Calculated properties

PBEsol on r²SCAN+rVV10 geometries gives tetragonal-phase (P4mm) BaTiO₃(001) with SrO-terminated SrRuO₃(001) top and bottom contacts shorted together (17 cation planes thick, ending in TiO2, cubic perovskite SrRuO3 strained to fit the film, abrupt single-domain model, with Zr in place of all the outermost cations at its top interface, polarized toward the top interface) (remark: the same calculation in HSE06 missed its lab check) an electron barrier (interface that the polarization points away from) of 0.92 eV, an electron barrier (interface that the polarization points toward) of 0.37 eV, a hole barrier (interface that the polarization points away from) of 0.89 eV and a hole barrier (interface that the polarization points toward) of 1.44 eV.
PBEsol on r²SCAN+rVV10 geometries predicts that (111)-oriented polar orthorhombic Hf₀.₅Zr₀.₅O₂ (space group Pca2_1) between short-circuited (0001)-oriented ruthenium electrodes (d = 10 cation planes, ordered cation sublattice, hcp Ru strained to be commensurate with the film, one domain, abrupt junctions, P referred to the cubic fluorite parent phase) (remark: the same calculation in HSE06 missed its lab check) has an electron barrier (interface that the polarization points away from) of 1.54 eV, an electron barrier (interface that the polarization points toward) of 1.75 eV, a hole barrier (interface that the polarization points away from) of 2.48 eV and a hole barrier (interface that the polarization points toward) of 2.27 eV.